Task: estimate the r2SCAN result for Ni11P4 (space group #1).
Answer: mass density 7.68 g cm⁻³, energy above the convex hull of competing phases 34 meV/atom, atomisation energy per atom 4.74 eV atom⁻¹ and electronic density of states at the Fermi level N(EF) 0.56 per eV per atom

Q: What does r²SCAN+rVV10 fit to orders, mean field give for alpha-MnTe (space group P63/mmc) (transition: Néel)?
A: The T_N^MF (total-energy mapping) is 553 K.

Q: What does an independent-particle absorption spectrum (r²SCAN+rVV10, shifted to HSE06's gap) give for InGaO3 II?
A: The Δn at 589 nm is 0.016, the n(589 nm) is 1.98 and the theoretical absorption onset offset E_onset − Eg is 0.26 eV.

Q: What does r2SCAN give for La3Sn (space group #221)?
A: The mass density is 6.91 g cm⁻³, the atomisation energy per atom is 4.32 eV atom⁻¹ and the electronic density of states at the Fermi level N(EF) is 1.24 per eV per atom.

Task: estimate the PBEsol result for Ti2W3Tc (space group #123).
Answer: net magnetization 0.00 μB/atom

Q: What does r²SCAN+rVV10 give for RbCu3Cl4 (space group #155)?
A: The atomic volume is 22.3 Å^3/atom.

Q: What does r²SCAN with independent particles and HSE06's gap, where absorption reaches 1 per μm give for Ca4SnTe5 (space group #87) (gap: HSE06, wavelength: 589, thickness: 500) (remark: by direct transitions alone, 0.08 eV above the indirect gap)?
A: The absorption onset (α = 1 μm⁻¹) is 1.76 eV.

Experiment gives NbSbO4 (Pna21) a band gap of 3.12 eV (powder).
Task: estimate the HSE06 result for NbSbO4 (space group #52).
Answer: theoretical direct band gap 3.74 eV

Q: What does r2SCAN give for Y2Pd6B (space group #123)?
A: The mass density is 9.36 g cm⁻³, the energy above the convex hull of competing phases is 48 meV/atom, the atomisation energy per atom is 5.14 eV atom⁻¹ and the electronic density of states at the Fermi level N(EF) is 0.39 per eV per atom.

Task: estimate the HSE06 result for LuBi2O4I (space group #123).
Answer: theoretical direct band gap 2.75 eV

Q: What does r2SCAN give for Ti2ZnB2 (space group #65)?
A: The mass density is 5.46 g cm⁻³, the energy above the convex hull of competing phases is 8 meV/atom, the atomisation energy per atom is 5.42 eV atom⁻¹ and the electronic density of states at the Fermi level N(EF) is 0.28 per eV per atom.

Task: estimate the r²SCAN+rVV10 result for ScTeCl (space group #12).
Answer: enthalpy of formation -1.86 eV atom⁻¹

Q: What does r2SCAN give for ZrTa2AlC2 (space group P63/mmc)?
A: The spectral width of the hyperbolic region is 0.01 eV, the C* (CIE L*C*h) is 2, the lightness index L* is 75, the redness (a*) is 1, the CIELAB b* is 2 and the lowest plasma energy Ep over electric-field directions is 2.25 eV.

Q: What does r2SCAN give for Li5PtBi2 (space group #115)?
A: The net magnetization is 0.00 μB/atom.

Task: estimate the HSE06 result for Lu(OH)2Cl (space group #11).
Answer: theoretical direct band gap 6.38 eV

Task: estimate the PBEsol result for ThBe2Si2 (space group #139).
Answer: electron-phonon-coupling-weighted log-average phonon energy 19.5 meV, clean-limit London penetration depth 48 nm, clean-limit coherence length 218 nm, superconducting gap anisotropy on the Fermi surface 59 % and λep⟨(ħω)²⟩ 498 meV²